Relaxed structures from a DFT study of these cases:
- tricarbonyl(trimethylenemethane)ruthenium adsorbed on α-cristobalite SiO2(101) with 4.9 NH2 per nm²
- the reaction N-H* + Ru(tmm)(CO)3 → N-Ru(CO)3(tmm·H)* (Ru(tmm)(CO)3 = tricarbonyl(trimethylenemethane)ruthenium) on α-cristobalite SiO2(101) with 4.9 NH2 per nm²
- the reaction Ru(tmm)(CO)3 → Ru(tmm)(CO)2* + CO (Ru(tmm)(CO)3 = tricarbonyl(trimethylenemethane)ruthenium) on α-cristobalite SiO2(101) with 4.9 NH2 per nm²

They can include metastable forms and reference structures, such as a clean host or a free molecule. Learned potentials proposed many of the starting structures, and made any amorphous part.

A slab (C7H30N8O59RuSi32), relaxed in r2SCAN+rVV10 with the first 40 atoms held:
137
Lattice="12.8567 0 0 -2.0524 12.6918 0 0 0 30" pbc="T T F"
H 7.08 2.814 6
H 3.353 5.987 6
H -0.375 9.16 6
H 8.755 12.333 6
H 1.73 0.184 6.474
H 10.859 3.357 6.474
H 7.132 6.53 6.474
H 3.405 9.703 6.474
O 5.86 1.102 7.332
O 2.133 4.275 7.332
O 11.262 7.448 7.332
O 7.535 10.621 7.332
Si 6.589 2.542 7.355
Si 2.862 5.715 7.355
Si -0.866 8.888 7.355
Si 8.264 12.061 7.355
Si 2.254 0.294 7.843
O 9.266 0.518 7.774
Si 11.383 3.467 7.843
O 5.539 3.691 7.774
Si 7.656 6.64 7.843
O 1.812 6.864 7.774
Si 3.929 9.813 7.843
O 10.942 10.037 7.774
O 0 2.816 7.898
O 9.129 5.989 7.898
O 5.402 9.162 7.898
O 1.675 12.335 7.898
Si 5.232 0.017 8.345
O 2.383 1.84 8.29
Si 1.505 3.19 8.345
O 11.512 5.013 8.29
Si 10.634 6.363 8.345
O 7.785 8.186 8.29
Si 6.907 9.536 8.345
O 4.058 11.358 8.29
O 7.806 2.577 8.414
O 4.078 5.75 8.414
O 0.351 8.923 8.414
O 9.48 12.096 8.414
Si 9.103 1.72 8.849
O 10.409 2.672 8.866
Si 5.376 4.892 8.852
O 6.679 5.847 8.865
Si 1.647 8.066 8.85
O 2.954 9.017 8.866
Si 10.778 11.238 8.853
O -0.773 12.191 8.866
O 5.273 0.643 9.829
O 1.547 3.832 9.822
O 10.673 6.999 9.824
O 6.934 10.167 9.83
O 8.897 1.15 10.346
O 1.428 7.505 10.349
O 5.176 4.322 10.35
O 10.574 10.677 10.356
Si 4.671 0.42 11.304
O 0.182 2.15 11.293
Si 0.943 3.579 11.291
O 9.277 5.346 11.313
Si 10.068 6.756 11.294
O 5.557 8.526 11.346
Si 6.343 9.941 11.309
O 1.857 11.684 11.35
O 3.644 1.619 11.631
O -0.093 4.766 11.644
O 9.048 7.961 11.637
O 5.335 11.144 11.678
Si 9.475 1.326 11.845
Si 5.743 4.483 11.857
O 3.479 7.013 11.94
Si 2.002 7.656 11.853
Si -1.711 10.839 11.862
O 10.945 0.675 11.963
O 7.217 3.844 11.981
O -0.235 10.2 11.975
O 9.59 2.878 12.284
O 5.853 6.04 12.294
O 2.118 9.203 12.319
O -1.617 12.385 12.326
O 5.866 0.462 12.392
Si 12.463 1.089 12.373
O 2.131 3.601 12.385
Si 8.739 4.253 12.382
O 11.265 6.77 12.38
Si 4.993 7.407 12.37
O 7.547 9.957 12.389
Si 1.283 10.593 12.4
Si 3.441 2.737 12.797
Si -0.289 5.898 12.796
Si 8.85 9.079 12.795
Si 5.116 12.292 12.815
O 8.488 0.543 12.864
O 4.746 3.7 12.865
O 1.021 6.854 12.863
O 10.162 10.032 12.873
N -0.2 1.785 13.916
N 8.971 4.91 13.935
H -0.351 2.787 14.012
N 5.165 8.04 13.955
N 1.481 11.246 13.965
H 8.76 5.892 14.087
H 4.763 8.96 14.093
H 1.3 12.24 14.087
N 3.192 1.992 14.304
N -0.534 5.162 14.312
N 8.584 8.332 14.306
N 4.82 11.69 14.373
H 2.231 1.893 14.605
H 11.353 5.051 14.59
H 7.609 8.252 14.572
H 3.866 11.417 14.579
H 12.234 1.301 14.697
H 8.73 4.361 14.746
H 4.875 7.436 14.713
H 1.103 10.734 14.749
H 7.939 12.533 14.666
H 9.482 11.538 14.762
H 5.504 11.141 14.867
H 3.816 2.169 15.074
H 0.052 5.417 15.09
H 9.154 8.595 15.094
C 8.625 11.958 15.277
C 8.12 11.281 16.429
O 10.26 3.04 16.508
H 6.364 12.549 16.566
C 10.621 1.994 16.802
H 9.992 10.244 16.793
O 1.326 0.523 16.868
C 0.193 0.438 17.013
C 7.081 11.968 17.133
Ru 11.164 0.219 17.26
C 9.112 10.669 17.261
H 6.735 11.562 18.076
H 8.81 10.228 18.202
C 11.157 0.482 19.155
O 11.113 0.616 20.291

A slab (C7H30N8O59RuSi32), relaxed in r2SCAN+rVV10 with the first 40 atoms held:
137
Lattice="12.8567 0 0 -2.0524 12.6918 0 0 0 30" pbc="T T F"
H 7.08 2.814 6
H 3.353 5.987 6
H -0.375 9.16 6
H 8.755 12.333 6
H 1.73 0.184 6.474
H 10.859 3.357 6.474
H 7.132 6.53 6.474
H 3.405 9.703 6.474
O 5.86 1.102 7.332
O 2.133 4.275 7.332
O 11.262 7.448 7.332
O 7.535 10.621 7.332
Si 6.589 2.542 7.355
Si 2.862 5.715 7.355
Si -0.866 8.888 7.355
Si 8.264 12.061 7.355
Si 2.254 0.294 7.843
O 9.266 0.518 7.774
Si 11.383 3.467 7.843
O 5.539 3.691 7.774
Si 7.656 6.64 7.843
O 1.812 6.864 7.774
Si 3.929 9.813 7.843
O 10.942 10.037 7.774
O 0 2.816 7.898
O 9.129 5.989 7.898
O 5.402 9.162 7.898
O 1.675 12.335 7.898
Si 5.232 0.017 8.345
O 2.383 1.84 8.29
Si 1.505 3.19 8.345
O 11.512 5.013 8.29
Si 10.634 6.363 8.345
O 7.785 8.186 8.29
Si 6.907 9.536 8.345
O 4.058 11.358 8.29
O 7.806 2.577 8.414
O 4.078 5.75 8.414
O 0.351 8.923 8.414
O 9.48 12.096 8.414
Si 9.103 1.72 8.851
O 10.409 2.673 8.865
Si 5.376 4.892 8.852
O 6.681 5.846 8.865
Si 1.649 8.065 8.851
O 2.953 9.018 8.866
Si 10.779 11.24 8.851
O -0.773 12.193 8.865
O 5.267 0.653 9.825
O 1.531 3.82 9.828
O 10.67 7 9.824
O 6.94 10.171 9.824
O 8.898 1.154 10.349
O 1.441 7.492 10.348
O 5.172 4.327 10.353
O 10.583 10.686 10.358
Si 4.65 0.42 11.292
O 0.15 2.174 11.344
Si 0.928 3.594 11.302
O 9.282 5.353 11.327
Si 10.061 6.77 11.295
O 5.545 8.525 11.322
Si 6.326 9.942 11.294
O 1.805 11.699 11.305
O 3.633 1.626 11.633
O -0.092 4.797 11.645
O 9.037 7.972 11.628
O 5.31 11.149 11.631
Si 9.451 1.329 11.859
Si 5.733 4.499 11.861
Si 2.004 7.668 11.855
Si -1.727 10.854 11.87
O 10.922 0.679 11.989
O 7.207 3.858 11.988
O 3.476 7.023 11.985
O -0.255 10.213 12.028
O 9.572 2.882 12.294
O 5.84 6.053 12.299
O 2.113 9.224 12.278
O -1.629 12.4 12.341
O 5.834 0.426 12.391
Si 12.435 1.094 12.406
O 2.126 3.617 12.386
Si 8.729 4.262 12.389
O 11.256 6.796 12.382
Si 4.996 7.434 12.386
O 7.521 9.956 12.381
Si 1.282 10.61 12.383
Si 3.435 2.749 12.791
Si -0.295 5.927 12.796
Si 8.826 9.088 12.789
Si 5.103 12.267 12.794
O 8.443 0.556 12.859
O 4.739 3.708 12.869
O 1.009 6.888 12.87
O 10.129 10.055 12.868
N 8.951 4.92 13.949
N 5.216 8.096 13.944
N 1.552 11.266 13.934
N -0.22 1.766 13.964
H -0.384 2.765 14.067
H 8.767 5.912 14.075
H 5.034 9.089 14.069
H 1.371 12.257 14.074
N 3.181 1.999 14.305
N -0.548 5.191 14.313
N 8.59 8.335 14.301
N 4.873 11.518 14.307
H 2.207 1.92 14.577
H 11.336 5.089 14.582
H 7.617 8.223 14.567
H 3.907 11.43 14.601
H 12.232 1.274 14.75
H 8.593 4.4 14.737
H 4.863 7.578 14.736
H 1.224 10.743 14.733
H -1.41 9.705 14.815
O 8.18 11.785 14.95
H 3.759 2.274 15.083
H 0.03 5.461 15.093
H 9.152 8.638 15.084
H 5.485 11.763 15.069
H -0.996 12.127 15.085
C 8.929 11.424 15.734
C -1.289 9.597 15.886
C -0.896 11.965 16.152
H -1.233 8.582 16.264
C -0.649 10.637 16.628
H 1.531 0.111 16.728
Ru 10.202 10.94 17.083
C 9.176 9.551 17.907
C -0.683 10.485 18.05
C 9.705 12.344 18.276
O 8.591 8.695 18.392
H -0.618 9.489 18.469
H -0.309 11.289 18.671
O 11.502 0.505 18.994

A slab (C7H30N8O59RuSi32), relaxed in r2SCAN+rVV10 with the first 40 atoms held:
137
Lattice="12.8567 0 0 -2.0524 12.6918 0 0 0 30" pbc="T T F"
H 7.08 2.814 6
H 3.353 5.987 6
H -0.375 9.16 6
H 8.755 12.333 6
H 1.73 0.184 6.474
H 10.859 3.357 6.474
H 7.132 6.53 6.474
H 3.405 9.703 6.474
O 5.86 1.102 7.332
O 2.133 4.275 7.332
O 11.262 7.448 7.332
O 7.535 10.621 7.332
Si 6.589 2.542 7.355
Si 2.862 5.715 7.355
Si -0.866 8.888 7.355
Si 8.264 12.061 7.355
Si 2.254 0.294 7.843
O 9.266 0.518 7.774
Si 11.383 3.467 7.843
O 5.539 3.691 7.774
Si 7.656 6.64 7.843
O 1.812 6.864 7.774
Si 3.929 9.813 7.843
O 10.942 10.037 7.774
O 0 2.816 7.898
O 9.129 5.989 7.898
O 5.402 9.162 7.898
O 1.675 12.335 7.898
Si 5.232 0.017 8.345
O 2.383 1.84 8.29
Si 1.505 3.19 8.345
O 11.512 5.013 8.29
Si 10.634 6.363 8.345
O 7.785 8.186 8.29
Si 6.907 9.536 8.345
O 4.058 11.358 8.29
O 7.806 2.577 8.414
O 4.078 5.75 8.414
O 0.351 8.923 8.414
O 9.48 12.096 8.414
Si 9.103 1.718 8.854
O 10.408 2.673 8.866
Si 5.376 4.892 8.852
O 6.681 5.847 8.866
Si 1.649 8.067 8.851
O 2.955 9.018 8.866
Si 10.777 11.238 8.852
O -0.773 12.19 8.866
O 5.275 0.66 9.821
O 1.548 3.818 9.826
O 10.652 7 9.829
O 6.934 10.185 9.816
O 8.901 1.151 10.354
O 5.177 4.325 10.353
O 1.445 7.51 10.355
O 10.569 10.668 10.352
Si 4.672 0.407 11.29
O 0.168 2.15 11.322
Si 0.941 3.57 11.294
O 9.314 5.32 11.336
Si 10.075 6.746 11.311
O 5.609 8.508 11.338
Si 6.354 9.944 11.295
O 1.867 11.664 11.296
O 3.635 1.592 11.645
O -0.09 4.768 11.624
O 9.028 7.916 11.7
O 5.308 11.117 11.656
Si 9.469 1.304 11.862
Si 5.741 4.482 11.861
Si 2.017 7.666 11.86
Si -1.71 10.832 11.854
O 10.943 0.664 11.977
O 7.218 3.847 11.983
O 3.501 7.043 11.964
O -0.234 10.191 11.96
O 9.575 2.853 12.317
O 5.847 6.033 12.314
O 2.106 9.211 12.338
O 7.581 10.001 12.342
O -1.606 12.378 12.308
O 5.863 0.432 12.382
Si 12.462 1.07 12.391
O 2.136 3.597 12.381
Si 8.74 4.238 12.395
O 11.287 6.778 12.381
Si 5.021 7.424 12.387
Si 1.28 10.609 12.376
Si 3.441 2.726 12.795
Si -0.271 5.888 12.785
Si 8.847 9.097 12.799
Si 5.112 12.253 12.803
O 8.476 0.511 12.869
O 4.75 3.682 12.863
O 1.044 6.836 12.856
O 10.178 10.017 12.871
N -0.181 1.734 13.947
N 1.46 11.321 13.916
N 8.958 4.897 13.956
N 5.232 8.078 13.951
H 1.348 12.331 13.986
H -0.36 2.728 14.071
H 8.775 5.886 14.092
H 5.044 9.069 14.083
N 3.19 1.989 14.31
N -0.518 5.13 14.292
N 8.561 8.408 14.341
N 4.857 11.52 14.323
H -0.468 8.636 14.43
H 7.577 8.169 14.462
H 2.219 1.888 14.585
H 11.365 5.04 14.563
H 3.883 11.435 14.595
H 12.321 1.211 14.734
H 8.612 4.372 14.747
H 4.879 7.553 14.738
H 0.979 10.882 14.689
H 3.776 2.238 15.091
H 0.048 5.422 15.073
H 8.842 8.982 15.125
H 5.427 11.814 15.101
H 1.219 8.74 15.157
C 0.156 8.596 15.317
O 10.212 11.556 15.586
H 10.536 7.72 15.753
C 10.948 10.861 16.122
C -0.261 7.787 16.418
C 11.184 7.726 16.622
Ru -0.704 9.714 17.068
C 0.687 11.005 17.296
O 1.542 11.753 17.437
H 10.808 7.23 17.509
H 1.593 8.081 17.507
C 0.527 7.918 17.604
H 0.201 7.415 18.507
C -1.509 9.957 18.786
O 10.861 10.059 19.816

A slab (C7H30N8O59RuSi32), relaxed in r2SCAN+rVV10 with the first 40 atoms held:
137
Lattice="12.8567 0 0 -2.0524 12.6918 0 0 0 30" pbc="T T F"
H 7.08 2.814 6
H 3.353 5.987 6
H -0.375 9.16 6
H 8.755 12.333 6
H 1.73 0.184 6.474
H 10.859 3.357 6.474
H 7.132 6.53 6.474
H 3.405 9.703 6.474
O 5.86 1.102 7.332
O 2.133 4.275 7.332
O 11.262 7.448 7.332
O 7.535 10.621 7.332
Si 6.589 2.542 7.355
Si 2.862 5.715 7.355
Si -0.866 8.888 7.355
Si 8.264 12.061 7.355
Si 2.254 0.294 7.843
O 9.266 0.518 7.774
Si 11.383 3.467 7.843
O 5.539 3.691 7.774
Si 7.656 6.64 7.843
O 1.812 6.864 7.774
Si 3.929 9.813 7.843
O 10.942 10.037 7.774
O 0 2.816 7.898
O 9.129 5.989 7.898
O 5.402 9.162 7.898
O 1.675 12.335 7.898
Si 5.232 0.017 8.345
O 2.383 1.84 8.29
Si 1.505 3.19 8.345
O 11.512 5.013 8.29
Si 10.634 6.363 8.345
O 7.785 8.186 8.29
Si 6.907 9.536 8.345
O 4.058 11.358 8.29
O 7.806 2.577 8.414
O 4.078 5.75 8.414
O 0.351 8.923 8.414
O 9.48 12.096 8.414
Si 9.103 1.719 8.852
O 10.409 2.671 8.866
Si 5.376 4.893 8.85
O 6.681 5.845 8.866
Si 1.649 8.065 8.852
O 2.953 9.019 8.865
Si 10.777 11.239 8.852
O -0.773 12.191 8.866
O 5.274 0.649 9.826
O 1.54 3.818 9.829
O 10.672 7.007 9.821
O 6.943 10.169 9.825
O 8.894 1.159 10.355
O 5.168 4.329 10.351
O 1.445 7.502 10.353
O 10.567 10.68 10.353
Si 4.662 0.43 11.296
O 0.15 2.179 11.34
Si 0.93 3.595 11.301
O 9.286 5.341 11.291
Si 10.059 6.765 11.287
O 5.537 8.531 11.324
Si 6.332 9.94 11.295
O 1.82 11.71 11.335
O 3.657 1.649 11.622
O -0.085 4.804 11.632
O 9.031 7.961 11.634
O 5.319 11.153 11.626
Si 9.456 1.329 11.862
Si 5.73 4.506 11.856
Si 2.001 7.675 11.863
Si -1.729 10.846 11.862
O 10.928 0.686 11.987
O 7.202 3.86 11.988
O 3.474 7.032 11.995
O -0.253 10.207 11.978
O 9.555 2.88 12.313
O 5.84 6.057 12.298
O 2.111 9.231 12.297
O -1.624 12.397 12.315
O 5.855 0.448 12.389
Si 12.447 1.09 12.401
O 2.122 3.615 12.394
Si 8.727 4.274 12.373
O 11.247 6.781 12.382
Si 4.996 7.439 12.391
O 7.525 9.955 12.384
Si 1.265 10.61 12.385
Si 3.433 2.753 12.794
Si -0.297 5.922 12.795
Si 8.833 9.085 12.793
Si 5.107 12.264 12.791
O 8.466 0.535 12.877
O 4.739 3.719 12.874
O 1.002 6.891 12.87
O 10.137 10.047 12.866
N 8.944 4.965 13.916
N 5.232 8.096 13.946
N -0.208 1.753 13.961
H 8.788 5.967 14.018
N 1.473 11.266 13.95
H -0.4 2.745 14.083
H 5.02 9.079 14.09
H 1.232 12.247 14.068
N 3.164 2.008 14.295
N -0.548 5.173 14.303
N 8.591 8.338 14.304
N 4.841 11.51 14.296
H 2.206 1.944 14.617
H 11.341 5.065 14.584
H 7.624 8.221 14.584
H 3.867 11.437 14.571
H 12.286 1.237 14.75
H 6.317 3.125 14.672
H 8.536 4.476 14.701
H 1.122 10.732 14.732
H 7.757 1.991 14.778
H 4.968 7.553 14.754
H 3.841 2.01 15.038
H 0.047 5.396 15.083
H 9.177 8.593 15.083
H 5.432 11.731 15.08
C 6.945 2.494 15.29
C 6.38 1.884 16.45
O 6.873 6.312 16.54
H 4.773 3.341 16.583
H 8.139 0.669 16.828
O 10.551 3.412 16.791
C 7.149 5.236 16.817
C 9.422 3.442 16.974
C 5.418 2.681 17.151
C 7.307 1.187 17.289
Ru 7.529 3.415 17.266
H 5.024 2.321 18.093
H 6.962 0.79 18.236
C 7.591 3.667 19.161
O 7.601 3.781 20.299

A slab (C7H30N8O59RuSi32), relaxed in r2SCAN+rVV10 with the first 40 atoms held:
137
Lattice="12.8567 0 0 -2.0524 12.6918 0 0 0 30" pbc="T T F"
H 7.08 2.814 6
H 3.353 5.987 6
H -0.375 9.16 6
H 8.755 12.333 6
H 1.73 0.184 6.474
H 10.859 3.357 6.474
H 7.132 6.53 6.474
H 3.405 9.703 6.474
O 5.86 1.102 7.332
O 2.133 4.275 7.332
O 11.262 7.448 7.332
O 7.535 10.621 7.332
Si 6.589 2.542 7.355
Si 2.862 5.715 7.355
Si -0.866 8.888 7.355
Si 8.264 12.061 7.355
Si 2.254 0.294 7.843
O 9.266 0.518 7.774
Si 11.383 3.467 7.843
O 5.539 3.691 7.774
Si 7.656 6.64 7.843
O 1.812 6.864 7.774
Si 3.929 9.813 7.843
O 10.942 10.037 7.774
O 0 2.816 7.898
O 9.129 5.989 7.898
O 5.402 9.162 7.898
O 1.675 12.335 7.898
Si 5.232 0.017 8.345
O 2.383 1.84 8.29
Si 1.505 3.19 8.345
O 11.512 5.013 8.29
Si 10.634 6.363 8.345
O 7.785 8.186 8.29
Si 6.907 9.536 8.345
O 4.058 11.358 8.29
O 7.806 2.577 8.414
O 4.078 5.75 8.414
O 0.351 8.923 8.414
O 9.48 12.096 8.414
Si 1.65 8.066 8.85
Si 10.779 11.239 8.85
Si 9.102 1.719 8.85
O 10.409 2.671 8.867
Si 5.376 4.892 8.853
O 6.681 5.846 8.865
O 2.953 9.02 8.865
O -0.775 12.194 8.866
O 5.271 0.659 9.821
O 1.528 3.817 9.833
O 10.672 6.992 9.828
O 6.941 10.173 9.825
O 8.882 1.153 10.347
O 1.448 7.493 10.346
O 10.583 10.668 10.348
O 5.178 4.325 10.353
Si 4.66 0.423 11.29
O 0.141 2.182 11.349
Si 0.933 3.594 11.312
O 9.303 5.339 11.341
Si 10.063 6.767 11.3
O 5.565 8.511 11.319
Si 6.334 9.934 11.296
O 1.815 11.703 11.3
O 3.643 1.627 11.634
O 9.034 7.965 11.629
O 5.307 11.13 11.642
O -0.074 4.801 11.677
Si 2.02 7.675 11.849
O 10.926 0.659 11.946
Si 9.453 1.311 11.85
Si 5.742 4.495 11.861
Si -1.715 10.832 11.856
O 7.217 3.851 11.987
O 3.486 7.02 11.977
O -0.241 10.194 11.997
O 9.578 2.861 12.303
O 5.85 6.046 12.302
O 2.137 9.232 12.268
O -1.609 12.387 12.301
O 5.852 0.432 12.379
Si 12.438 1.062 12.373
O 2.129 3.604 12.4
Si 8.738 4.246 12.394
O 11.255 6.808 12.393
Si 5.006 7.428 12.388
O 7.529 9.957 12.384
Si 1.289 10.608 12.37
Si 3.445 2.743 12.799
Si -0.29 5.954 12.808
Si 8.833 9.085 12.792
Si 5.105 12.256 12.797
O 8.466 0.524 12.866
O 4.749 3.703 12.869
O 1.014 6.911 12.861
O 10.14 10.046 12.857
N 5.215 8.094 13.945
N 1.533 11.259 13.926
N -0.25 1.694 13.959
N 8.959 4.894 13.96
H 12.243 2.631 14.088
H 8.789 5.891 14.082
H 5.042 9.091 14.054
H 1.341 12.246 14.076
N 3.197 1.998 14.311
N 8.592 8.336 14.302
N 4.856 11.522 14.314
N -0.583 5.361 14.373
H 2.233 1.907 14.608
H 11.34 5.006 14.553
H 7.622 8.235 14.583
H -0.846 8.792 14.64
H 3.883 11.422 14.582
H 12.28 1.108 14.715
H 8.561 4.387 14.738
H 4.798 7.597 14.719
H 1.208 10.713 14.712
H 0.135 4.879 14.891
H 3.812 2.199 15.082
H 9.189 8.575 15.077
H 5.43 11.799 15.094
H -1.082 10.515 15.229
C -0.98 9.466 15.479
O 2.452 7.352 15.724
H 11.667 6.91 16.177
C 1.682 7.996 16.273
C 11.238 8.98 16.664
C 11.518 7.617 16.986
Ru 0.383 9.043 17.22
C 1.351 10.69 17.263
O 1.9 11.695 17.303
H -1.714 10.947 17.576
C 11.239 9.886 17.771
H 11.16 7.223 17.93
H 10.866 9.542 18.728
C 0.889 8.462 18.969
O 1.156 8.103 20.022

A slab (C7H30N8O59RuSi32), relaxed in r2SCAN+rVV10 with the first 40 atoms held:
137
Lattice="12.8567 0 0 -2.0524 12.6918 0 0 0 30" pbc="T T F"
H 7.08 2.814 6
H 3.353 5.987 6
H -0.375 9.16 6
H 8.755 12.333 6
H 1.73 0.184 6.474
H 10.859 3.357 6.474
H 7.132 6.53 6.474
H 3.405 9.703 6.474
O 5.86 1.102 7.332
O 2.133 4.275 7.332
O 11.262 7.448 7.332
O 7.535 10.621 7.332
Si 6.589 2.542 7.355
Si 2.862 5.715 7.355
Si -0.866 8.888 7.355
Si 8.264 12.061 7.355
Si 2.254 0.294 7.843
O 9.266 0.518 7.774
Si 11.383 3.467 7.843
O 5.539 3.691 7.774
Si 7.656 6.64 7.843
O 1.812 6.864 7.774
Si 3.929 9.813 7.843
O 10.942 10.037 7.774
O 0 2.816 7.898
O 9.129 5.989 7.898
O 5.402 9.162 7.898
O 1.675 12.335 7.898
Si 5.232 0.017 8.345
O 2.383 1.84 8.29
Si 1.505 3.19 8.345
O 11.512 5.013 8.29
Si 10.634 6.363 8.345
O 7.785 8.186 8.29
Si 6.907 9.536 8.345
O 4.058 11.358 8.29
O 7.806 2.577 8.414
O 4.078 5.75 8.414
O 0.351 8.923 8.414
O 9.48 12.096 8.414
Si 9.103 1.719 8.853
O 10.408 2.673 8.865
Si 5.375 4.893 8.852
O 6.681 5.845 8.866
Si 1.648 8.065 8.852
O 2.954 9.017 8.866
Si 10.778 11.239 8.85
O -0.774 12.191 8.866
O 5.271 0.661 9.82
O 1.54 3.823 9.825
O 10.676 6.995 9.825
O 6.942 10.164 9.829
O 8.899 1.156 10.353
O 5.165 4.334 10.353
O 1.439 7.505 10.355
O 10.569 10.675 10.351
Si 4.657 0.42 11.287
O 0.134 2.186 11.324
Si 0.929 3.595 11.296
O 9.275 5.364 11.334
Si 10.064 6.776 11.296
O 5.552 8.524 11.339
Si 6.332 9.941 11.301
O 1.831 11.688 11.29
O 3.63 1.616 11.633
O -0.083 4.807 11.63
O 9.059 7.995 11.622
O 5.316 11.15 11.633
Si 9.455 1.33 11.863
Si 5.725 4.5 11.862
Si 2.001 7.676 11.862
Si -1.725 10.853 11.855
O 10.928 0.686 11.995
O 7.201 3.861 11.978
O 3.473 7.033 11.987
O -0.253 10.206 11.987
O 9.566 2.885 12.298
O 5.83 6.051 12.315
O 2.101 9.227 12.312
O -1.615 12.404 12.297
O 5.844 0.435 12.382
Si 12.45 1.093 12.391
O 2.124 3.609 12.384
Si 8.72 4.264 12.385
O 11.256 6.794 12.389
Si 4.992 7.436 12.4
O 7.524 9.961 12.394
Si 1.272 10.621 12.372
Si 3.431 2.739 12.792
Si -0.295 5.92 12.792
Si 8.835 9.099 12.793
Si 5.105 12.268 12.795
O 8.456 0.545 12.87
O 4.736 3.701 12.866
O 1.01 6.884 12.877
O 10.141 10.065 12.873
N -0.17 1.75 13.945
N 8.928 4.921 13.95
N 1.489 11.311 13.916
N 5.194 8.1 13.96
H 1.333 12.313 14.018
H -0.385 2.732 14.092
H 8.685 5.902 14.067
H 5.003 9.092 14.081
N 3.189 1.991 14.304
N -0.56 5.17 14.3
N 8.566 8.356 14.295
N 4.854 11.518 14.303
H 2.221 1.877 14.584
H 11.324 5.1 14.577
H 7.609 8.291 14.619
H 3.886 11.41 14.583
H 8.576 4.387 14.732
H 4.831 7.585 14.749
H -1.165 9.487 14.677
H 1.08 10.821 14.7
H 12.43 1.204 14.754
H 0.271 8.347 14.794
H 9.246 8.348 15.035
H 3.776 2.245 15.082
H 0.033 5.394 15.082
H 5.447 11.747 15.084
C -0.539 8.858 15.301
C -1.106 8.261 16.467
O -0.611 12.685 16.516
H 10.147 9.724 16.587
O 3.071 9.786 16.799
C -0.332 11.612 16.804
H 0.647 7.043 16.854
C 1.941 9.817 16.979
C 10.792 9.068 17.161
C -0.183 7.568 17.311
Ru 0.047 9.795 17.268
H 10.397 8.718 18.107
H -0.528 7.181 18.262
C 0.108 10.067 19.161
O 0.119 10.196 20.297

A slab (H24N8O56Si32), relaxed in r2SCAN+rVV10 with the first 40 atoms held:
120
Lattice="12.8567 0 0 -2.0524 12.6918 0 0 0 30" pbc="T T F"
H 7.08 2.814 6
H 3.353 5.987 6
H -0.375 9.16 6
H 8.755 12.333 6
H 1.73 0.184 6.474
H 10.859 3.357 6.474
H 7.132 6.53 6.474
H 3.405 9.703 6.474
O 5.86 1.102 7.332
O 2.133 4.275 7.332
O 11.262 7.448 7.332
O 7.535 10.621 7.332
Si 6.589 2.542 7.355
Si 2.862 5.715 7.355
Si -0.866 8.888 7.355
Si 8.264 12.061 7.355
Si 2.254 0.294 7.843
O 9.266 0.518 7.774
Si 11.383 3.467 7.843
O 5.539 3.691 7.774
Si 7.656 6.64 7.843
O 1.812 6.864 7.774
Si 3.929 9.813 7.843
O 10.942 10.037 7.774
O 0 2.816 7.898
O 9.129 5.989 7.898
O 5.402 9.162 7.898
O 1.675 12.335 7.898
Si 5.232 0.017 8.345
O 2.383 1.84 8.29
Si 1.505 3.19 8.345
O 11.512 5.013 8.29
Si 10.634 6.363 8.345
O 7.785 8.186 8.29
Si 6.907 9.536 8.345
O 4.058 11.358 8.29
O 7.806 2.577 8.414
O 4.078 5.75 8.414
O 0.351 8.923 8.414
O 9.48 12.096 8.414
Si 9.103 1.719 8.852
O 10.408 2.673 8.866
Si 5.376 4.892 8.852
O 6.681 5.846 8.865
Si 1.648 8.065 8.852
O 2.953 9.018 8.865
Si 10.778 11.238 8.852
O -0.774 12.192 8.865
O 5.267 0.652 9.825
O 1.54 3.826 9.824
O 10.668 7 9.824
O 6.942 10.173 9.824
O 8.899 1.155 10.352
O 5.172 4.328 10.353
O 1.444 7.5 10.352
O 10.574 10.675 10.353
Si 4.661 0.426 11.298
O 0.157 2.18 11.329
Si 0.935 3.598 11.297
O 9.285 5.353 11.329
Si 10.064 6.771 11.297
O 5.555 8.528 11.329
Si 6.337 9.945 11.297
O 1.827 11.701 11.33
O 3.643 1.631 11.638
O -0.086 4.8 11.638
O 9.042 7.973 11.638
O 5.317 11.148 11.637
Si 9.463 1.327 11.858
Si 5.737 4.5 11.859
Si 2.009 7.672 11.858
Si -1.719 10.847 11.86
O 10.937 0.683 11.981
O 7.21 3.856 11.983
O 3.482 7.029 11.982
O -0.246 10.202 11.984
O 9.574 2.88 12.298
O 5.847 6.054 12.297
O 2.119 9.226 12.298
O -1.609 12.399 12.301
O 5.857 0.445 12.384
Si 12.456 1.089 12.387
O 2.131 3.62 12.384
Si 8.73 4.261 12.387
O 11.261 6.793 12.382
Si 5.002 7.434 12.386
O 7.533 9.966 12.382
Si 1.275 10.606 12.387
Si 3.439 2.754 12.794
Si -0.289 5.925 12.793
Si 8.84 9.098 12.793
Si 5.113 12.272 12.794
O 8.47 0.54 12.87
O 4.744 3.714 12.872
O 1.017 6.885 12.871
O 10.145 10.059 12.871
N -0.191 1.749 13.949
N 8.947 4.917 13.949
N 5.218 8.09 13.948
N 1.49 11.262 13.95
H -0.374 2.743 14.067
H 8.757 5.908 14.076
H 5.02 9.08 14.076
H 1.29 12.25 14.078
N 3.187 2.011 14.308
N -0.54 5.182 14.308
N 8.59 8.354 14.308
N 4.863 11.529 14.308
H 2.215 1.921 14.585
H 11.344 5.088 14.579
H 7.616 8.257 14.575
H 3.893 11.443 14.59
H 12.288 1.237 14.733
H 8.589 4.394 14.735
H 4.865 7.564 14.734
H 1.138 10.734 14.735
H 3.772 2.274 15.085
H 0.038 5.455 15.086
H 9.16 8.642 15.088
H 5.456 11.784 15.082
